Computed values

* BeGeAs2 (space group R3m), (11-20) surface, 7.6 Å film: PET-OMAD-S (machine-learned potential) E_surf 0.82 J m-2
* rock-salt calcium monoselenide (space group Fm-3m), (001) facet, 8.8 Å film: r²SCAN E_surf 0.45 J m-2
* Al₅PAs₃Sb (space group Imm2), (010) facet, 6.1 Å film: PBE (remark: doubtful: the cell's symmetry or starting geometry may have kept it from a lower structure) E_surf 0.72 J m-2
* TiMoNi₄ (space group C2/m), (110) facet, 7.5 Å film: PBE (remark: doubtful: it includes the strain energy of another functional's geometry) E_surf 2.90 J m-2
* Rb3BrI2 (space group P4/mmm), (110) surface, 12.1 Å film: PBEsol E_surf 0.14 J m-2
* KAgTe (space group P4/nmm), (100) facet, 9.4 Å film: PBE+D3(BJ) (remark: doubtful: it includes the strain energy of another functional's geometry) E_surf 0.48 J m-2
* aluminium nitride, (11-20) facet, 9.3 Å film: PBEsol E_surf 2.43 J m-2
* IrCo2Al (space group Immm), (010) surface, 6.1 Å film: PET-OMat-S (machine-learned potential) E_surf 1.93 J m-2
* zinc silicon nitride (space group R3m), (11-20) facet, 6.2 Å film: LDA (remark: doubtful: it includes the strain energy of another functional's geometry) E_surf 1.66 J m-2
* TaNbW₃ (space group I4mm), (110) facet, 6.8 Å film: MACE-MPA-0 (machine-learned potential) E_surf 2.91 J m-2
* YAlSi (space group Cmcm), (110) facet, 3.7 Å film: PET-OMat-S (machine-learned potential) E_surf 1.30 J m-2
* antifluorite disodium selenide, (110) facet, 9.7 Å film: PBE E_surf 0.33 J m-2
* Y₂Pt₂BiSb (space group R3m), (11-20) facet, 9.4 Å film: PET-OMat-S (machine-learned potential) E_surf 1.03 J m-2
* Pb₂SSe (space group R-3m), (11-20) facet, 6.5 Å film: MACE-MPA-0 (machine-learned potential) E_surf 0.44 J m-2
* Bi₂Pd (space group I4/mmm), (100) facet, 5.0 Å film: PBE E_surf 0.56 J m-2
* NaHS (space group P21/m), (100) surface, 11.3 Å film: r²SCAN+D4 (remark: doubtful: it includes the strain energy of another functional's geometry) E_surf 0.37 J m-2